* ordered Rb$_{0.5}$K$_{0.5}$InSbH in No. 6: r²SCAN ΔH$_{mix}$ relative to KInSbH (R3m) and RbInSbH (R3m) 0.486 meV/atom